Formula	Symmetry	System	Method	Remark	Result	lab value
B-doped wurtzite AlN with B on 2.08% of cation sites	-	zero stress, one Al47BN48 special quasirandom structure (SQS)	GGA-PBEsol	not checked against measurements	a-axis lattice constant 3.102 angstrom; lattice parameter c 4.966 angstrom	-
electron-induced dipolar dissociation of gaseous AlHI into I⁻ and AlH⁺	-	-	PBE0-D3(BJ)//ωB97X-D3(BJ)	not checked against measurements	thermochemical threshold at 0 K 7.55 eV	-
amorphous multicomponent oxide with In, Ga and Zn cations in a mole ratio of 2:2:1	-	O atom (neighbours Ga at 1.89 Å (which has 4 O), In at 2.12 Å (6 O), In at 2.31 Å (5 O)), sample 1, generated by quenching, no defect introduced	HSE06 ΔSCF on r²SCAN geometries	not checked against measurements; a learned potential made the glass	ΔBE(O 1s) relative to the O mean in the defect-free film 0.33 eV	-
three-coordinated Si defect (2 × Si, 1 × O neighbors) near the interface of Si(001) with HfO2	-	0.4 Å into the Si from interface 1, the upper (001) face of Si against HfO2, total charge 0, reaction: Si• + HF → Si-F + H	r²SCAN + transition-state theory with a kT/h prefactor	one path at one site in one model; the released atom ends up bonded, not free; an end point may not be fully relaxed; more than one step, with one saddle converged; not checked against measurements	decadic logarithm of the ZPVE-corrected rate constant of the reverse reaction in s⁻¹ at 125 °C -5.0; decadic logarithm of the ZPVE-corrected rate constant of the reverse reaction in s⁻¹ at 400 °C 2.6	-
pristine (0001) facet of Ru	-	ordered monolayer of the thiol C4H10S (R-SH → RS* + ½ H2, R = butyl), 3.97 molecules/nm², 1 per cell	optB88-vdW on rev-vdW-DF2 geometries	this kind of calculation missed its lab check; such changes were mostly too negative; noisy by about 0.05 eV	work function shift relative to the uncoated surface -1.49 eV	-
an O vacancy holding two H in amorphous In-Ga-Zn oxide (In:Ga:Zn = 2:1:1)	-	mean over sites, Fermi level at the conduction band minimum, against ½O2 and ½H2	r²SCAN	a learned potential made the glass; not checked against measurements	E_form, charge state +2 2.48 eV; E_form, charge state 0 4.10 eV	-
Si(110) covered with hydrogen except at the reacting site	-	band of the antisymmetric deformation of CH3 bonded to Si (2 modes per cell) at the reacting site after the step SiH3CH3(g) → SiH2CH3* + H* (at two bonded surface atoms (bare Si and bare Si)), slab model with a cell area of 1.3 nm²	rev-vdW-DF2	not checked against measurements; the product may have lower forms	out-of-plane IR intensity per cell 0.7 km/mol	-
amorphous InZnO_x (In/Zn = 1/3)	-	O atom (bonded to 1 In and 3 Zn at 1.93 to 2.11 Å), sample 2, generated by quenching, no defect introduced	LAK on r²SCAN geometries	such values missed their lab check; a learned potential made the glass; the sign means little, as η is near 1	C_Q(¹⁷O) -2.26 MHz	-
disordered RuO2 layer on Ru(0001), with 3.8 OH per nm² (a model of ruthenium's native oxide)	-	reaction O-H* + HfCl4 → O-HfCl3* + HCl at a full inhibitor layer of acetylacetone (enol) (bound by Hacac + OH* → C5H7O2* + H2O; 2.5 per nm²), lateral cell area 1.57 nm², under 10 Pa of gas	transition-state theory on optB88-vdW//r²SCAN+rVV10	not checked against measurements; from a constrained structure, not a true saddle; its electronic state is in doubt; one patch of a glass that a learned potential made; the true top may be higher; with estimated vibrations	log10 of the site-normalized net reaction rate in s⁻¹ at 150 °C, with competing channels neglected 4.1; log10 of the site-normalized net reaction rate in s⁻¹ at 250 °C, with competing channels neglected 4.1; log10 of the site-normalized net reaction rate in s⁻¹ at 350 °C, with competing channels neglected 4.1	-
amorphous InZnO_x (In/Zn = 1/1)	-	Zn atom (bonded to 4 O; 3.84 Å from the defect) at interstitial H (charge -1; as H on metal; nearest metals Zn at 1.7 Å, In at 1.8 Å, In at 3.1 Å, Zn at 3.1 Å and In at 3.3 Å)	r²SCAN	such values missed their lab check; a learned potential made the glass; usually not the lowest form at this charge; includes a lasting rearrangement of the glass	⁶⁷Zn quadrupolar coupling constant C_Q 25.1 MHz; asymmetry parameter of the nuclear quadrupole interaction 0.77	-
AlN (aluminum nitride)	-	point defect V_Al, charge -1, spin 1, about Cs symmetry, nucleus: N with 4 Al at 1.89 to 1.93 Å, 2.88 Å from the atom with the most spin, mean of 3 alike	r²SCAN on HSE06 geometries	in a test radical the isotropic part was over 25% off the all-electron value	¹⁴N isotropic hyperfine coupling constant 2.28 MHz; axial part b of the ¹⁴N hyperfine interaction (A∥ = a_iso + 2b) 1.08 MHz	-
CH3CH2CH2CH3_ads → CH3CH2CH2CH2_ads + H_ads on aluminum-terminated Al3Ti(110)	-	-	rev-vdW-DF2	this method missed its lab check	forward activation barrier from the adsorbed reactant 1.65 eV; ETS relative to the gas-phase reactant 1.30 eV	-
reaction AlH2(CH3CH(CH3)O)* → AlH2* + CH3CH(CH3)O* on Al-terminated γ-TiAl(110)	-	-	optB88-vdW//rev-vdW-DF2	the same calculation in rev-vdW-DF2 missed its lab check	forward activation barrier from the adsorbed reactant 0.55 eV; ETS relative to the gas-phase reactant -1.84 eV	-
Pb2ZrTiO6	R3m	P on Ti's site, in the growth that favours it most, with chemical potentials relative to the elements of -3.52 eV for P and -5.26 eV for Ti	r²SCAN with HSE06 band edges	not checked against measurements	charge-state +1 formation energy (EF at the VB maximum) 1.21 eV; charge-state 0 formation energy (EF at the VB maximum) 4.26 eV; charge-state -1 formation energy (EF at the VB maximum) 6.94 eV; formation energy (EF = Eg/2) 3.15 eV	-
amorphous In-Ga-Zn oxide (In:Ga:Zn = 3:1:2)	-	O atom (bonded to 2 In and 1 Zn; 3.77 Å from the defect) at interstitial H (charge -1; as H on metal; nearest metals Zn at 1.7 Å, Ga at 1.8 Å, In at 2.6 Å, Ga at 3.2 Å and Zn at 3.2 Å)	LAK on r²SCAN geometries	such values missed their lab check; a learned potential made the glass; usually not the lowest form at this charge	C_Q(¹⁷O) 3.78 MHz	-
a 4-layer stack of WSe2 in AbA BcB CaC AbA stacking	-	sites lettered from the bottom, anions in capitals, in an applied vertical field D/ε0, positive upward, atoms held fixed, steps are vacuum above minus below, without the applied field's own drop	LDA	not checked against measurements	electrostatic potential jump at a displacement field of -2 V/nm -4698.5 mV; electrostatic potential jump at a displacement field of -1 V/nm -2448.4 mV; electrostatic potential jump at a displacement field of -0.4 V/nm -1098.4 mV; electrostatic potential jump at a displacement field of 0 V/nm -198.3 mV; electrostatic potential jump at a displacement field of 0.4 V/nm 701.8 mV; electrostatic potential jump at a displacement field of 1 V/nm 2051.7 mV	-
the reaction COOH* → CO2* + H* on Al/Rh-terminated RhAl(110)	-	-	RPBE//rev-vdW-DF2	not checked against measurements	energy of reaction with all species adsorbed separately 0.12 eV	-
one added water molecule (whole or as two hydroxyls) in amorphous In-Zn oxide (In:Zn = 1:2)	-	at a site beside a void where it rests at charge 0 as two hydroxyls, with O bonded to In at 2.12 Å, In at 2.20 Å, and O bonded to Zn at 1.99 Å, In at 2.25 Å, In at 2.33 Å	HSE	a learned potential made the glass; not checked against measurements, and a related check on crystals missed; one site in one model	E(2 OH) − E(intact molecule) -0.18 eV	-
initially bare Pt(111), after adsorbing 7.5 I per nm²	-	0.80 nm² cell	r²SCAN+rVV10	a rebuilt layer, which a real surface needn't reach; r2SCAN+rVV10's magnetism here may be an artefact	⟨q_Bader⟩ before modification, surface Pt sites taking up 1 added I -0.05 e; average Bader charge on surface Pt atoms with 1 added I, after surface modification -0.04 e; initial mean bond distance to back-bonded Pt neighbors, intact bonds, for surface Pt that takes up 1 added I 2.783 angstrom; average length of the unbroken Pt–Pt back bonds after surface modification, for surface Pt atoms with 1 added I attached 2.777 angstrom	-
gaseous IrOBr3⁻	-	doublet, anion of: tribromooxoiridium	ωB97X-D3(BJ)	-	ZPVE 0.138 eV; lowest harmonic vibrational frequency 50 1/cm; highest harmonic vibrational frequency 962 1/cm	-
Cp adsorbed on N/Ti-terminated TiN(100)	-	-	r²SCAN+rVV10//rev-vdW-DF2	the same calculation in rev-vdW-DF2 missed its lab check	formation energy with CH4(g) and H2(g) as reference states 5.30 eV	-
D019 Ni3Sn	-	-	RPBE	-	cell parameter a 5.3622 angstrom; c 4.2955 angstrom	a = 5.286, c = 4.243 Å (DO19 (r))
Sb_2 supported on bare W2N(001) with the tetragonal β-Mo2N structure	-	minimum-energy configuration found, non-reacted with the surface	GGA-PBEsol	the same calculation in r2SCAN+rVV10 missed its lab check; the surface is metastable, as it has a lower form	Eb = [n E_adatom/slab − E_cluster/slab − (n − 1) E_slab]/n -1.16 eV; detachment energy of one atom to an isolated adatom -2.32 eV; per-atom atomisation energy of the adsorbed cluster into gas-phase atoms, leaving the clean slab 4.08 eV	-
CH3N(CH3)CH2CH(O)N(CH3)CH3 adsorbed on Co(0001)	-	-	rev-vdW-DF2	-	shortest N–Co bond length between adsorbate and surface 2.31 angstrom; shortest O–Co bond length between adsorbate and surface 1.98 angstrom; longest intra-adsorbate C-N bond length 1.49 angstrom; carbon–carbon bond length in the adsorbate 1.53 angstrom; d(C–O) in the adsorbate 1.46 angstrom	-